Computed values

orthorhombic Sr2Cu3O5 (Cmmm, No. 65) was studied in SevenNet-0 (machine-learned potential), where its ΔH_f equals -1.5 eV/atom. Within optB86b-vdW, Au4AgIn (C2/m) (remark: doubtful: it includes the strain energy of another functional's geometry) is found to have a ΔH_f of -0.1 eV/atom.